Computed values

ordered Mg0.25Zn0.75O [Cm] by hybrid DFT (HSE06) (remark: or more) -> minimum same-k energy spacing from the lowest conduction band to the next near the conduction band minimum in HSE06 3 eV